Calculated properties

According to DFT-r2SCAN, an O atom (bonded to 3 Ga and 1 Zn at 1.83 to 2.44 Å) in non-crystalline Ga-Zn oxide of metal composition Ga:Zn = 5:1 (pristine structure from quench run 3) (remark: such values missed their lab check; a learned potential made the glass) has a ¹⁷O quadrupolar coupling constant C_Q of 4.25 MHz and a quadrupolar asymmetry parameter η_Q of 0.35. According to r2SCAN+rVV10, a vacuum-separated HfO2 (201) slab containing 8 cation planes and constructed from the antipolar orthorhombic structure (space group Pbca) (planes indexed using lattice constants 10.0, 5.2, 5.0 Å, after adsorption of 3 H2O on each face of the 74 Å² cell) (remark: not checked against measurements; sensitive to the arrangement of H) has a CN_eff (cation layer 1 from the higher-E_vac side) of 5.7, a CN_eff (cation layer 2 from the higher-E_vac side) of 6.8, a CN_eff (cation layer 3 from the higher-E_vac side) of 6.8, a CN_eff (cation layer 4 from the higher-E_vac side) of 6.9, a CN_eff (cation layer 5 from the higher-E_vac side) of 6.9 and a CN_eff (cation layer 6 from the higher-E_vac side) of 6.8. At the transition-state theory with Eckart tunneling on PBE0-D3(BJ)//ωB97X-D3(BJ) level, the gas-phase reaction Hf(CH3O)3Cp + SiH(OSiH3)3 → HfH(CH3O)3 + Si(OSiH3)3(cyclo[CHCHCHCHCH]) (second reactant: a molecular model of a hydride; surface modeled: silica) (remark: not checked against measurements; another of the model's groups binds in the highest saddle, which may lie too low) shows a decadic logarithm of the reaction rate constant in cm³ per molecule per second at 100 °C in the high-pressure limit of -31.1, a decadic logarithm of the reaction rate constant in cm³ per molecule per second at 200 °C in the high-pressure limit of -28.2, a decadic logarithm of the reaction rate constant in cm³ per molecule per second at 300 °C in the high-pressure limit of -26.2 and a decadic logarithm of the reaction rate constant in cm³ per molecule per second at 400 °C in the high-pressure limit of -24.8. According to DFT-r2SCAN, S substituting for Ni at the coincidence interface of Si-terminated NiSi2(111) with Si-terminated 3C-SiC(111) (substituting on the most compressed Ni site, one solute atom per 1.13 nm², matched at 9:13 surface cells, rotated by 13.9°, SiC strained by 2.9% and 2.9%) (remark: not checked against measurements; an idealized interface, with no sites tried inside the SiC) has a segregation energy from substitutional solution in the NiSi2 bulk (negative when the solute is bound) of -1.14 eV. At the DFT-r2SCAN level, the complex formed by substitutional hafnium on the indium site and substitutional magnesium on the indium site in cubic In2O3 (q = 0, sites: In (6 O at 2.13–2.23 Å) and In (6 O at 2.18 Å)) (remark: such values missed their lab check) shows an initial-state O 1s BE shift vs. pristine bulk (one atom at 1.4 Å from the defect center, lower-valued of 2 distinct environments there) of -0.30 eV, an O 1s BE(defective) − BE(pristine), initial state only, single atom, higher-valued of 2 kinds of site at 1.4 Å from the defect centre of -0.17 eV, an O 1s binding energy shift relative to defect-free bulk in the initial-state approximation (single atom 2.6 Å from the defect centre) of -0.41 eV, an initial-state O 1s BE shift vs. pristine bulk (one atom at 2.8 Å from the defect center, lower-valued of 2 distinct environments there) of -0.43 eV, a mean O 1s BE shift vs. defect-free bulk in the initial-state approximation (2 atoms 2.8 Å from the defect centre, higher-valued of 2 groups at this distance) of 0.08 eV and an O 1s binding energy shift relative to defect-free bulk in the initial-state approximation (single atom 3.1 Å from the defect centre) of 0.12 eV. At the collision-limit rate theory on CCSD(T)//ωB97X-D3(BJ) level, the homogeneous gas reaction in which ZrCl4 and Ga(CH3)3 swap ligands to yield Zr(CH3)Cl3 and Ga(CH3)2Cl (remark: not checked against measurements; no saddle was found, and the real rate may be far lower) shows a common logarithm of an upper bound on the second-order rate coefficient in cm³ molecule⁻¹ s⁻¹ at 100 °C in the infinite-pressure limit of -14.2, a common logarithm of an upper bound on the second-order rate coefficient in cm³ molecule⁻¹ s⁻¹ at 200 °C in the infinite-pressure limit of -12.9, a common logarithm of an upper bound on the second-order rate coefficient in cm³ molecule⁻¹ s⁻¹ at 300 °C in the infinite-pressure limit of -12.0 and a common logarithm of an upper bound on the second-order rate coefficient in cm³ molecule⁻¹ s⁻¹ at 400 °C in the infinite-pressure limit of -11.4. According to DFT-PBEsol, a 3-atom Rh cluster adsorbed on Si(111) whose top Si atoms each carry one CH3 (unreacted adsorbed state) (remark: the same calculation in r2SCAN+rVV10 missed its lab check; may include a change of the surface itself; an atom lies within the surface; the lowest form lies wholly beneath the top layer; the two forms lie at unlike depths, so it's no preference of shape; the flat form may be barely stable, or a saddle; the flat form isn't level) has a total energy difference, heaped or upright configuration minus flat-lying configuration of 9.41 eV. At the r2SCAN ΔSCF on HSE06 geometries level, an In atom (bonded to 6 O at 2.08 to 2.41 Å; 2.8 Å from the defect's centre; 0.7 Å into the amorphous InGaZnO4 from the interface) at an O vacancy with added N (charge +5; 1.9 Å into the amorphous InGaZnO4 from the interface) in a stack of Al2O3 on InGaZnO4 (both amorphous) (remark: atoms' shifts narrowly missed their lab check; one small model of the interface; includes a wider rearrangement of the stack; an unsure alignment; atoms move off their sites; the passivant doesn't stay bonded at the defect) shows an In 3d BE shift (reference: mean peak position inside the amorphous InGaZnO4, defect absent) of 1.07 eV. According to r2SCAN on r2SCAN+rVV10 geometries, a C atom (in C8H13Pt; bonded to H, 2 C and Pt; one of 4 alike) of the adsorbed product of the step Pt(MeCp)Me3 → Pt(MeCp)Me2* + Me* on adsorbate-free Cu(111) (adsorption density 1.14 nm⁻²) (remark: the product may have lower forms) has a ground-state q_Bader(C) of -0.02 e and a max–min spread in initial-state C 1s chemical shifts among like atoms of 0.16 eV. According to DFT-HSE06, the complex formed by substitutional arsenic on the silicon site and a silicon-on-carbon antisite in 4H-SiC (4H polytype, charge 0, spin 1/2, on the hexagonal site of C and the quasi-cubic site of Si, about Cs symmetry, nucleus: Si with 4 C at 1.86 to 1.89 Å, 2.81 Å from the atom with the most spin, mean of 2 alike) (remark: this charge is never the stable one; the isotropic part lacks core polarization) has a ²⁹Si isotropic hf coupling (A_xx + A_yy + A_zz)/3 of -15.6 MHz and an anisotropic HF interaction constant b for ²⁹Si (defined by A∥ = a + 2b) of -0.67 MHz. According to HISS, interstitial O near the a-HfO2/a-InGa3Zn2O8 interface (0.0 Å into the amorphous HfO2 from interface 2, bonded to 2 O at charge +2, bonded to 2 Hf + 1 In + 1 Zn at charge -2, Fermi level at the VBM of amorphous InGa3Zn2O8, against O2 molecules) (remark: one site in one model; its depth differs with its charge; not checked against measurements) has a formation energy (q = +2) of -1.89 eV and a formation energy (q = +1) of -1.07 eV. According to r2SCAN+rVV10 on rescaled rev-vdW-DF2 geometries, Zn in place of one Ti atom 1.0 Å below the Si-terminated C49-TiSi2(021) surface (axes a < c < b, Zn relaxes off the site) (remark: the same calculation in rev-vdW-DF2 missed its lab check on pure metals; the real surface would probably be partly covered by its own adatoms) has a Zn_Ti defect formation energy with chemical potentials from solid Zn and solid Ti of 2.42 eV. According to a mean-field microkinetic model on optB88-vdW//rev-vdW-DF2 (worse than guessing on published processes), thermal ALD of Ni2Si on Ni-terminated δ-Ni2Si(100) (axes b < a < c) from Ni(iPr-amd)2, then Si3H8 (doses: 10 Pa for 2 s then 100 Pa for 10 s, with 5 s purges, iPr-amd: N,N'-diisopropylacetamidinate) (remark: this model missed its lab check; growth from the precursor alone may be false; the model has no sink for the precursor's carbon, so any that stays limits growth; saturation is unsure, as dense layers rebuild the surface; no growth of Ni2Si, with solid C favoured; that may be false, as this functional puts deposition too far uphill) has a net per-cycle Ni growth at 100 °C of 0.074 atoms/nm² and a net per-cycle Si growth at 100 °C of 0.15 atoms/nm². According to DFT-HSE06, the complex formed by substitutional fluorine on the sulfur site and substitutional oxygen on the sulfur site in 2H-MoS2 in P6_3/mmc, #194 (2H polytype, at the measured lattice, charge -1, Cs symmetry, local vibrational mode: the 3rd highest of 4) (remark: may lie within the host's longitudinal optical band) has a harmonic wavenumber ν̃ of 496 cm^-1. According to DD-RSH-CAM, titanium in an interstitial position in ceria (CeO2) (remark: a lower state may be missing; a further charge may be stable; this method missed its lab check) has a highest stable charge state of 4 e and a lowest stable defect charge state of 0.00 e. According to rev-vdW-DF2, the reaction Ru(acac)3* → Ru(acac)2* + acac* on Ru(0001) precovered with 5.7 NH per nm² (1.59 nm² cell, acac: acetylacetonate) (remark: the barrier may be far too high, as the path may not begin at the reactant's lowest pose; DFT didn't follow the whole path) has a Ru-C bond length in the transition state (breaking bond) of 2.49 Å, a magnitude of the imaginary frequency at the transition state in the rigid-slab approximation of 184 cm^-1, a net charge on the adsorbate at the saddle point (Bader partitioning) of -1.77 e and an E_ZPE(TS) − E_ZPE(IS) of -0.04 eV. According to PBEsol ΔSCF on r2SCAN+rVV10 geometries, a C atom (bonded to 2 H, N and C; one of 6 alike) of intact adsorbed Ta(NtBu)(NEt2)3 on clean (010) face of orthorhombic NiSi (Pnma, shortest axis b) (adsorption density 0.44 nm⁻²) (remark: not checked against measurements; the thin slab distorts; the surface is metastable, as it has a lower form) has a core-level C 1s binding-energy shift (relative to C bonded to 2 H, N and C in gaseous Ta(NtBu)(NEt2)3, a mean over 6 such atoms, after adding the adsorbate-free surface's work function) of 0.15 eV. According to DFT-r2SCAN, a single interstitial Nb atom in a-Si3N4 (charge q = +3, E_F − E_VBM = E_g/2, mean of the per-cell minimum-energy sites) (remark: not checked against measurements; a learned potential made the glass; the guest binds to a flaw of the glass in some cells) has a formation energy in the Nb-rich limit (bulk Nb reference) of 3.17 eV and an E_sol vs. isolated Nb atom of -3.25 eV. According to r2SCAN+rVV10, wurtzite AlN with Mg on 16.7% of the cation sites and Hf on 16.7% of the cation sites ((0001) film at +2% biaxial strain, one quasi-random Al32Mg8Hf8N48 cell, uniform polarization reversal through the layered hexagonal structure) (remark: not checked against measurements) has a ΔE_sw (switching barrier) of 135.0 meV per formula unit, an energy of the polarization-reversed state with respect to the starting state, for a fixed dopant arrangement of -6.1 meV per formula unit and a half of the polarisation reversal 2P_s along the c-axis of 102.9 μC cm⁻². At the rev-vdW-DF2 level, Ir(Me-amd)(CO)2 adsorbed on Ir(111) precovered with 1.9 Me-amd per nm² (1.61 nm² cell, Me-amd: N,N'-dimethylacetamidinate) (remark: this method missed its lab check on clean surfaces) shows a ΔE_ads (negative for stable adsorption) of -3.11 eV and a shift in adsorption energy vs. the clean surface (positive if weaker) of 0.27 eV. At the CCSD(T)//ωB97X-D3(BJ) level, the gas-phase dissociative electron attachment e⁻ + AsMe2(NEt2) → AsMe(NEt2) + CH3⁻ (remark: not checked against measurements) shows a 0 K thermochemical threshold energy of 2.54 eV. According to r2SCAN molecular dynamics, the recoil ejection of InF from the surface of rearranged form of amorphous InGaZnO4 with OH, then modified (OH replaced by F: 3.4 per nm²) (kick along the outward normal to the group InF as a whole, which has 4 In-O and 1 In-F bonds to the surface and whose In lies 1.99 Å below the highest atom, 1.16 nm² cell at 0 K) (remark: not checked against measurements; may be off, as the trajectory didn't conserve energy well; a learned potential made the glass) has an estimated final outward KE of escaped InF2(OH) following a recoil of 8.959 eV of 0.09 eV. At the HSE06 ΔSCF on r2SCAN geometries level, an O atom (of a hydroxyl; neighbours Ga at 2.12 Å (which has 4 O), In at 2.15 Å (6 O), In at 2.24 Å (6 O); H at 0.978 Å; 0.98 Å from the defect) at an O vacancy holding two H (charge +2; as one H on metal and a hydroxyl; the missing O was bonded to 2 In and 2 Ga; nearest metals Ga at 2.0 Å, In at 2.3 Å, Ga at 2.3 Å, In at 3.0 Å and In at 3.3 Å) in non-crystalline In-Ga oxide of metal composition In:Ga = 1:1 (remark: a learned potential made the glass; without the cell's charged background, about 0.2 eV higher per unit of positive charge) shows an O 1s BE shift vs. mean O BE of the defect-free film of 1.21 eV. At the optB88-vdW//rev-vdW-DF2 level, the reaction Co(acac)3* → Co(acac)2* + acac* on Si-terminated CoSi2(111) precovered with 16.1 Si per nm² (1.49 nm² cell, acac: acetylacetonate) (remark: the same calculation in rev-vdW-DF2 missed its lab check on clean surfaces' barriers; the barrier may be far too high, as the path may not begin at the reactant's lowest pose; DFT didn't follow the whole path) shows an activation barrier relative to the adsorbed reactant of 1.73 eV and an E_TS relative to the gas-phase reactant of -0.22 eV. According to detailed balance with unit sticking on r2SCAN+rVV10//rev-vdW-DF2, Al(CH3CH(CH2)CH3)F2 adsorbate on Ni2Al3(10-11) with Al termination (remark: the same calculation in rev-vdW-DF2 missed its lab check on binding energies) has a lg(k_des/s⁻¹) at T = 200 °C of -9.7, a lg(k_des/s⁻¹) at T = 300 °C of -4.9 and a lg(k_des/s⁻¹) at T = 400 °C of -1.5. According to rev-vdW-DF2, the band of the N-H stretch of hydrogen-bonded NH2 bonded to Si (the higher in wavenumber of 2 such; one mode per cell) at the reacting site before the step N-H* + N-Hf(NH2)3* → (N)2Hf(NH2)2* + NH3 (earlier: HfCl4 binds at N-H and loses Cl as HCl, then NH3 replaces the grafted group's Cl with NH2, releasing HCl (three times)) on β-Si3N4(0001) with NH2 and NH coverages of 6.0 and 6.0 nm⁻² (cell covering 1.5 square nanometres) (remark: not checked against measurements) has an infrared band strength per cell for out-of-plane polarisation of 27 km/mol. At the harmonic transition-state theory on rev-vdW-DF2 level, Al(CH3)Cl2(ad) → Al(CH3)Cl(ad) + Cl(ad) on Al/Co-terminated CoAl(110) precovered with 13.2 × 10¹⁴ Al atoms/cm² (0.91 nm² of surface per periodic cell) (remark: this method missed its lab check on clean surfaces' barriers; a bond is so stretched that an adsorbate may be little more than its pieces; the saddle has no imaginary mode on a rigid slab; may be too fast, as any rise to the separated fragments isn't counted; a reactant or product has no intact minimum; further bonds break past the saddle) shows a log10 k_fwd (s⁻¹) at 200 °C of 9.0, a log10 k_fwd (s⁻¹) at 300 °C of 9.6 and a log10 k_fwd (s⁻¹) at 400 °C of 10.0. According to DFT-HSE06, an O vacancy near the interface of ZrO2/SiO2 on Si(001) (1.7 Å into the amorphous SiO2 from interface 3, the second interface of SiO2 with ZrO2, at a site bonded to 2 Si, Fermi level at the VBM of Si, against O2 molecules) (remark: one site in one model; includes a wider rearrangement of the stack; not converged with the cell's size; not checked against measurements) has a formation energy (q = +2) of 5.46 eV. At the r2SCAN ΔSCF on r2SCAN+rVV10 geometries level, a C atom (in C4H10AlO; bonded to 3 H and Al) of reacted AlMe2(OiPr) (split into C4H10AlO (on Al and N) and CH3 (on Al)) on bare AlN (10-10) substrate (adsorption density 0.59 nm⁻²) (remark: not checked against measurements; other products may be lower) shows a ΔBE(C 1s) vs. C bonded to 3 H and Al in AlMe2(OiPr)(g) of -0.88 eV, an initial-state part of the C 1s shift (relative to C bonded to 3 H and Al in gaseous AlMe2(OiPr)) of 0.26 eV and a core-hole screening (final-state) term of the C 1s binding energy shift w.r.t. C with 3 H and one Al neighbors in gas-phase DMAI of -1.14 eV. According to PBE0-D3(BJ)/SMD//B3LYP-D4, the aqueous cleavage of the Si-N bond of Si(OSiH3)3-NHSiH3 (a cluster model of silicon oxynitride) by two HF (3 further explicit waters, etchant at 1 mol/L, its parts already together, associative path) (remark: this method missed its lab check) has a Gibbs free energy of the reactant complex relative to the separated reactants at 25 °C of 29.7 kJ/mol, a free energy of the Si–F bond-forming transition state TS1 relative to the isolated reactants at 25 °C of 56.6 kJ/mol, a ΔG of the adduct intermediate with respect to the separate reactants at 25 °C of 10.3 kJ/mol, a G(TS2) − G(separated reactants) for the Si–N bond-breaking step at 25 °C of 26.3 kJ/mol and a Gibbs free energy change from the separated reactants to the product complex at 25 °C of -27.5 kJ/mol. At the HISS level, Ga on Al's site next to interstitial H in α-Al2O3 in R-3c (net spin 1 μB at charge 0 and 0 μB at charge -1) (remark: one charge is never the lowest (negative U); such barriers missed their lab check, and real ones can be far lower) shows a ΔE_b for electron capture, q = 0 (classical, from potential energy curves along the configuration coordinate) of 0.34 eV, an electron capture barrier from Marcus theory (initial charge state 0) of 0.34 eV, a classical barrier for hole capture at charge state -1 (configuration-coordinate diagram) of 1.30 eV and a Marcus barrier for hole capture in charge state -1 of 0.79 eV. According to r2SCAN-D4//rev-vdW-DF2, the sublimation Al2(NMe2)4(Me)2(s) → Al2(NMe2)4(Me)2(g) (molecular crystal, P21/c, Z = 4 per primitive cell, hypothetical packing taken from the Ga analogue, ordered model of a disordered structure) (remark: the same calculation in rev-vdW-DF2 missed its lab check on differences between like compounds) has a solid-to-gas enthalpy change at 298 K of 94.0 kJ/mol.